gaseous TeOF⁻, anion of: fluorooxotellurium
functional: ωB97M-V//ωB97X-D3(BJ)
spin multiplicity of the lowest electronic state: 1

gaseous Hf(NEt2), name: (diethylamido)hafnium
functional: ωB97M-V//ωB97X-D3(BJ)
spin multiplicity of the lowest electronic state: 2

gaseous Mo(PH3)⁻, anion of: (phosphine)molybdenum
functional: ωB97M-V//ωB97X-D3(BJ)
remark: the ion is at best metastable
spin multiplicity of the lowest electronic state: 6

gaseous Mn(iPr-amd), name: (N,N'-diisopropylacetamidinato)manganese
functional: ωB97M-V//ωB97X-D3(BJ)
spin multiplicity of the lowest electronic state: 7

gaseous WCl5(OMe2)
functional: ωB97M-V//PBE0-D3(BJ)
ground-state spin multiplicity, M = 2S + 1: 2

gaseous CoHCl2⁺, rearranged, cation of: dichlorohydridocobalt
functional: ωB97M-V//ωB97X-D3(BJ)
spin multiplicity of the lowest electronic state: 4

gaseous RuO2⁺, cation of: ruthenium dioxide
functional: ωB97M-V//ωB97X-D3(BJ)
spin multiplicity of the lowest electronic state: 2

gaseous Ni(MeCp)⁺, cation of: (methylcyclopentadienyl)nickel
functional: ωB97M-V//ωB97X-D3(BJ)
remark: a ground state's spin is unsure
spin multiplicity of the lowest electronic state: 3